DFT (r2SCAN) predicts that Nb3B4 [Immm, no. 71] has a defect-free London length λL of 39 nm, a ξ0 (clean limit, r2SCAN + any SOC correction) of 3485 nm, a λ⟨ω²⟩ (r2SCAN, with any SOC correction) of 756 meV² and a logarithmic average phonon frequency ω_log in r2SCAN, including any spin-orbit correction of 35.9 meV.